First-principles data

Compound  Functional  Remark  Result
oxygen interstitial defect in a-In-Ga-O, In/Ga = 1/5  HSE06 (relaxed in HSE06)  a learned potential made the glass; not checked against measurements, and a related check on crystals missed  standard deviation among sites of the thermodynamic charge transition level (0/-2) 0.22 eV; standard deviation among sites of the thermodynamic charge transition level (0/-1) 0.31 eV; standard deviation among sites of the thermodynamic charge transition level (-1/-2) 0.21 eV; width (standard deviation) of the distribution over sites of VBM-referenced (0/-2) transition levels 0.24 eV; width (standard deviation) of the distribution over sites of VBM-referenced (0/-1) transition levels 0.31 eV; width (standard deviation) of the distribution over sites of VBM-referenced (-1/-2) transition levels 0.26 eV
H interstitial in amorphous In-Ga-Zn-O (In:Ga:Zn = 4:1:1)  HISS  a learned potential made the glass; not checked against measurements  site-to-site spread (1σ) in the (+1/-1) defect level with only the hydride included in charge state -1 0.15 eV
interstitial H in amorphous Ga-Zn oxide (Ga:Zn = 2:1)  HISS  a learned potential made the glass; not checked against measurements  standard deviation among sites of the thermodynamic charge transition level (+1/-1) 0.21 eV; σ of ε(+1/-1) over sites, after any downhill hop at each charge 0.22 eV; site-to-site spread (1σ) in the (+1/-1) defect level with only the hydride included in charge state -1 0.23 eV
O_i in a-InGaZnO4  r2SCAN  a learned potential made the glass; not checked against measurements, and a related check on crystals missed  standard deviation among sites of the thermodynamic charge transition level (0/-2) 0.18 eV; width (standard deviation) of the distribution over sites of VBM-referenced (0/-2) transition levels 0.23 eV
Cl on O's site in amorphous In-Ga oxide (In:Ga = 3:1)  r2SCAN  a learned potential made the glass; not checked against measurements; some sites trap no further electrons; some of its traps are shallow in r2SCAN, and may ionise in a larger cell  standard deviation among sites of the thermodynamic charge transition level (+1/-1) 0.41 eV
N on O's site in amorphous In-Ga-Zn oxide (In:Ga:Zn = 5:1:3)  HISS  a learned potential made the glass; not checked against measurements, and a related check on crystals missed  standard deviation among sites of the thermodynamic charge transition level (+1/-1) 0.32 eV; width (standard deviation) of the distribution over sites of VBM-referenced (+1/-1) transition levels 0.28 eV
H interstitial in amorphous In-Ga-Zn-O (In:Ga:Zn = 1:3:2)  HSE06  a learned potential made the glass; not checked against measurements; the RPA puts such levels lower in energy; some of its traps are shallow in r2SCAN, and may ionise in a larger cell  standard deviation among sites of the thermodynamic charge transition level (+1/-1) 0.17 eV; σ of ε(+1/-1) over sites, after any downhill hop at each charge 0.16 eV
interstitial H in amorphous In-Ga-Zn oxide (In:Ga:Zn = 2:1:1)  HISS  a learned potential made the glass; not checked against measurements; some of its traps are shallow in r2SCAN, and may ionise in a larger cell  standard deviation among sites of the thermodynamic charge transition level (+1/-1) 0.30 eV; σ of ε(+1/-1) over sites, after any downhill hop at each charge 0.29 eV
chlorine substituting for oxygen in amorphous indium gallium zinc oxide (In:Ga:Zn = 2:3:1)  r2SCAN  a learned potential made the glass; not checked against measurements; some of its traps are shallow in r2SCAN, and may ionise in a larger cell  standard deviation among sites of the thermodynamic charge transition level (+1/-1) 0.38 eV
one N atom replacing one O atom in amorphous In-Ga oxide (In:Ga atomic ratio 2:1)  HSE06 (relaxed in HSE06)  a learned potential made the glass; not checked against measurements, and a related check on crystals missed  standard deviation among sites of the thermodynamic charge transition level (+1/-1) 0.27 eV; standard deviation among sites of the thermodynamic charge transition level (+1/0) 0.47 eV; standard deviation among sites of the thermodynamic charge transition level (0/-1) 0.28 eV; width (standard deviation) of the distribution over sites of VBM-referenced (+1/-1) transition levels 0.23 eV; width (standard deviation) of the distribution over sites of VBM-referenced (+1/0) transition levels 0.45 eV; width (standard deviation) of the distribution over sites of VBM-referenced (0/-1) transition levels 0.30 eV
an O vacancy holding two H in amorphous In-Ga-Zn oxide (In:Ga:Zn = 1:1:4)  HSE06 (relaxed in HSE06)  a learned potential made the glass; not checked against measurements; the RPA puts such levels lower in energy  standard deviation among sites of the thermodynamic charge transition level (+2/0) 0.22 eV; σ of ε(+2/0) over sites, after any downhill hop at each charge 0.23 eV
hydrogen interstitial defect in a-Ga-Zn-O, Ga/Zn = 1/5  r2SCAN  a learned potential made the glass; not checked against measurements; the RPA puts such levels lower in energy  site-to-site spread (1σ) in the (+1/-1) defect level with only the hydride included in charge state -1 0.20 eV
H interstitial in amorphous In-Ga-Zn-O (In:Ga:Zn = 2:2:1)  DD-PBE0  a learned potential made the glass; not checked against measurements  site-to-site spread (1σ) in the (+1/-1) defect level with only the hydride included in charge state -1 0.24 eV
hydrogen interstitial defect in a-In-Zn-O, In/Zn = 2/1  DD-PBE0  a learned potential made the glass; not checked against measurements; some of its traps are shallow in r2SCAN, and may ionise in a larger cell  standard deviation among sites of the thermodynamic charge transition level (+1/-1) 0.26 eV; σ of ε(+1/-1) over sites, after any downhill hop at each charge 0.25 eV; site-to-site spread (1σ) in the (+1/-1) defect level with only the hydride included in charge state -1 0.23 eV
interstitial H in amorphous Ga-Zn oxide (Ga:Zn = 5:1)  DD-PBE0  a learned potential made the glass; not checked against measurements  site-to-site spread (1σ) in the (+1/-1) defect level with only the hydride included in charge state -1 0.20 eV
interstitial O in amorphous In-Ga-Zn oxide (In:Ga:Zn = 1:2:1)  DD-PBE0  a learned potential made the glass; not checked against measurements, and a related check on crystals missed  standard deviation among sites of the thermodynamic charge transition level (0/-2) 0.22 eV; width (standard deviation) of the distribution over sites of VBM-referenced (0/-2) transition levels 0.27 eV
one Cl atom replacing one O atom in amorphous In-Ga oxide (In:Ga atomic ratio 1:2)  r2SCAN  a learned potential made the glass; not checked against measurements; some of its traps are shallow in r2SCAN, and may ionise in a larger cell  standard deviation among sites of the thermodynamic charge transition level (+1/-1) 0.23 eV
interstitial O in amorphous In-Zn oxide (In:Zn = 1:3)  HSE06 (relaxed in HSE06)  a learned potential made the glass; not checked against measurements, and a related check on crystals missed  standard deviation among sites of the thermodynamic charge transition level (0/-2) 0.15 eV; standard deviation among sites of the thermodynamic charge transition level (0/-1) 0.32 eV; standard deviation among sites of the thermodynamic charge transition level (-1/-2) 0.25 eV; width (standard deviation) of the distribution over sites of VBM-referenced (0/-2) transition levels 0.18 eV; width (standard deviation) of the distribution over sites of VBM-referenced (0/-1) transition levels 0.35 eV; width (standard deviation) of the distribution over sites of VBM-referenced (-1/-2) transition levels 0.24 eV
fluorine substituting for oxygen in amorphous indium gallium zinc oxide (In:Ga:Zn = 3:1:2)  HISS  a learned potential made the glass; not checked against measurements; some sites trap no further electrons; some of its traps are shallow in r2SCAN, and may ionise in a larger cell  standard deviation among sites of the thermodynamic charge transition level (+1/-1) 0.38 eV
nitrogen substituting for oxygen in amorphous indium gallium zinc oxide (In:Ga:Zn = 2:1:2)  HSE06 (relaxed in HSE06)  a learned potential made the glass; not checked against measurements, and a related check on crystals missed  standard deviation among sites of the thermodynamic charge transition level (+1/-1) 0.25 eV; standard deviation among sites of the thermodynamic charge transition level (0/-1) 0.35 eV; width (standard deviation) of the distribution over sites of VBM-referenced (+1/-1) transition levels 0.28 eV; width (standard deviation) of the distribution over sites of VBM-referenced (0/-1) transition levels 0.37 eV
V_O+H complex in a-InZnO with In:Zn = 1:5  HSE06 (relaxed in HSE06)  a learned potential made the glass; not checked against measurements; the RPA puts such levels lower in energy; leaves out sites that trap nothing; some of its traps are shallow in r2SCAN, and may ionise in a larger cell  standard deviation among sites of the thermodynamic charge transition level (+1/-1) 0.34 eV; σ of ε(+1/-1) over sites, after any downhill hop at each charge 0.34 eV
chlorine substituting for oxygen in amorphous indium gallium zinc oxide (In:Ga:Zn = 3:1:1)  r2SCAN  a learned potential made the glass; not checked against measurements; some sites trap no further electrons; some of its traps are shallow in r2SCAN, and may ionise in a larger cell  standard deviation among sites of the thermodynamic charge transition level (+1/-1) 0.35 eV
one F atom replacing one O atom in amorphous In-Zn oxide (In:Zn atomic ratio 1:2)  DD-PBE0  a learned potential made the glass; not checked against measurements; some sites trap no further electrons; some of its traps are shallow in r2SCAN, and may ionise in a larger cell  standard deviation among sites of the thermodynamic charge transition level (+1/-1) 0.41 eV
O interstitial in amorphous In-Ga-Zn-O (In:Ga:Zn = 4:2:3)  r2SCAN  a learned potential made the glass; not checked against measurements, and a related check on crystals missed  standard deviation among sites of the thermodynamic charge transition level (0/-2) 0.27 eV; width (standard deviation) of the distribution over sites of VBM-referenced (0/-2) transition levels 0.26 eV
one N atom replacing one O atom in amorphous In-Zn oxide (In:Zn atomic ratio 5:1)  HISS  a learned potential made the glass; not checked against measurements, and a related check on crystals missed; a single hole may be bound too weakly  standard deviation among sites of the thermodynamic charge transition level (+1/0) 0.45 eV; standard deviation among sites of the thermodynamic charge transition level (0/-1) 0.50 eV; width (standard deviation) of the distribution over sites of VBM-referenced (+1/0) transition levels 0.49 eV; width (standard deviation) of the distribution over sites of VBM-referenced (0/-1) transition levels 0.55 eV
O interstitial in amorphous In-Ga-Zn-O (In:Ga:Zn = 10:1:1)  HISS  a learned potential made the glass; not checked against measurements, and a related check on crystals missed  standard deviation among sites of the thermodynamic charge transition level (0/-2) 0.17 eV; width (standard deviation) of the distribution over sites of VBM-referenced (0/-2) transition levels 0.16 eV
oxygen vacancy in amorphous indium–gallium–zinc oxide (In:Ga:Zn atomic ratio 2:1:3)  HSE06  a learned potential made the glass; not checked against measurements; the RPA puts such levels lower in energy; leaves out sites that trap nothing; some of its traps are shallow in r2SCAN, and may ionise in a larger cell  standard deviation among sites of the thermodynamic charge transition level (+2/0) 0.37 eV; σ of ε(+2/0) over sites, after any downhill hop at each charge 0.30 eV; SD over sites of the +2/0 charge transition level, without a site change between charge states 0.30 eV
H interstitial in amorphous In-Ga-Zn-O (In:Ga:Zn = 3:2:1)  DD-PBE0  a learned potential made the glass; not checked against measurements  site-to-site spread (1σ) in the (+1/-1) defect level with only the hydride included in charge state -1 0.16 eV
interstitial H in amorphous In-Ga oxide (In:Ga = 1:1)  DD-PBE0  a learned potential made the glass; not checked against measurements  site-to-site spread (1σ) in the (+1/-1) defect level with only the hydride included in charge state -1 0.16 eV
oxygen vacancy in amorphous indium–gallium–zinc oxide (In:Ga:Zn atomic ratio 1:1:2)  HSE06  a learned potential made the glass; not checked against measurements; the RPA puts such levels lower in energy; some of its traps are shallow in r2SCAN, and may ionise in a larger cell  standard deviation among sites of the thermodynamic charge transition level (+2/0) 0.28 eV; σ of ε(+2/0) over sites, after any downhill hop at each charge 0.35 eV; SD over sites of the +2/0 charge transition level, without a site change between charge states 0.27 eV
H_i in a-In2O3  r2SCAN  a learned potential made the glass; not checked against measurements; the RPA puts such levels lower in energy; some of its traps are shallow in r2SCAN, and may ionise in a larger cell  standard deviation among sites of the thermodynamic charge transition level (+1/-1) 0.27 eV; σ of ε(+1/-1) over sites, after any downhill hop at each charge 0.26 eV
an O vacancy holding two H in amorphous Ga-Zn oxide (Ga:Zn = 1:2)  r2SCAN  a learned potential made the glass; not checked against measurements; the RPA puts such levels lower in energy  standard deviation among sites of the thermodynamic charge transition level (+2/0) 0.28 eV; σ of ε(+2/0) over sites, after any downhill hop at each charge 0.25 eV